Computed values

At the a learned potential (on structures that it relaxed and DFT didn't) level, Cu3Se2 (P-421m) (ion: Cu, by: vacancy, directions: 1) shows a migration barrier for Cu by vacancies along the easiest path, by a learned potential of 0.39 eV.